Formula & Space group & Case & Theory & Result & measured \\
\hline
tolovkite (IrSbS) & P213 & - & r2SCAN+rVV10 & density 10.37 g/cm³; cohesive energy 5.09 eV/atom & density 10.5 g/cm³ (tolovkite, calculated from X-ray cell) \\
orthorhombic HgYCsS3 & Cmcm & - & HSE06+D3 & formation energy -1.54 eV per atom & - \\
MgPd & P4/mmm & (101) surface & DFT-r2SCAN & surface energy 1.19 J/m² & - \\
orthorhombic Bi2SiO5 (310) & Cmc2_1 & - & the study of adsorption in HSE06+D4 (starting from r2SCAN's structures) & adsorption energy of CO by HSE06+D4 -0.26 eV & - \\
rhombohedral Co8VY3 (01-12) & R3m & - & DFT-r2SCAN & surface energy 1.74 J/m² & - \\
orthorhombic Al2Ni5Fe & Cmmm & - & DFT-r2SCAN & volume 11.2 Å³ per atom & - \\
orthorhombic Al3Th2Si (010) & Pmm2 & - & DFT-r2SCAN & surface energy 1.22 J/m² & - \\
monoclinic Pd5Se4 (10-1) & P2_1/c & - & DFT-r2SCAN & work function 5.26 eV & - \\
triclinic AgRb2PS4 & P-1 & - & DFT-r2SCAN & volume 27.6 Å³ per atom & - \\
Cd3Zn8SnTe12 & P1 & - & DD-RSH-CAM with spin-orbit coupling & theoretical band gap 1.43 eV & - \\
orthorhombic Ga3CoZr3 & Cmcm & - & DFT-r2SCAN & density 7.22 g/cm³; energy above competing phases 73 meV/atom; cohesive energy 4.90 eV/atom; states at Fermi level 0.54 per eV per atom & - \\
Sr16FeCr7Sb8O48 & I4/m & - & r2SCAN+U & net magnetic moment 0.10 μB per atom & - \\
UPd2Al3 & P6/mmm & - & DFT-r2SCAN & formation energy -0.72 eV per atom & - \\
hexagonal Ti2SiN & P6_3/mmc & - & DFT-r2SCAN & shear modulus 123 GPa; Young's modulus 305 GPa & - \\
monoclinic Ir2Ca2Si (11-1) & C2/c & - & DFT-r2SCAN & adsorption energy of O by r2SCAN -1.32 eV; adsorption energy of C by r2SCAN 2.03 eV; adsorption energy of C less that of O by r2SCAN 3.343 eV & - \\
monoclinic WCoSr2O6 & C2/m & - & r2SCAN+U & net magnetic moment 0.00 μB per atom & - \\
cubic TcZr31N32 & Pm-3m & - & DFT-PBEsol & density 7.47 g/cm³; energy above competing phases 19 meV/atom; states at Fermi level 0.30 per eV per atom & - \\
triclinic AgIn8P7F48 (01-1) & P1 & - & DFT-r2SCAN & surface energy 0.12 J/m² & - \\
SrY2Se4 & Pnma & - & DFT-r2SCAN & volume 27.9 Å³ per atom & - \\
rhombohedral ordered Hg0.2Cd0.8Te & R3m & - & r2SCAN+rVV10 & lowest optical vibration at Γ 17 cm⁻¹; highest vibration at Γ, with the longitudinal shift 164 cm⁻¹ & - \\
tetragonal La5BaTe8 & I-4 & - & DFT-PBEsol & mean surface energy of the equilibrium shape 0.57 J/m²; share of the equilibrium shape on its main form of face 22 %; flatness of the equilibrium shape 1; elongation of the equilibrium shape 1.01; sphericity of the equilibrium shape 0.97; formation energy of a 5 nm particle -1.506 eV per atom & - \\
Heusler Ni2ZrIn & Fm-3m & - & r2SCAN+rVV10 & shear modulus 61 GPa; Young's modulus 163 GPa & - \\
hexagonal ReUB3 & P6_3/mmc & - & DFT-r2SCAN & density 13.37 g/cm³; energy above competing phases -30 meV/atom; cohesive energy 6.89 eV/atom; states at Fermi level 0.47 per eV per atom & - \\
monoclinic Ga2Ag2TeSe3 & C2 & - & HSE06 with spin-orbit coupling & theoretical band gap 1.22 eV & - \\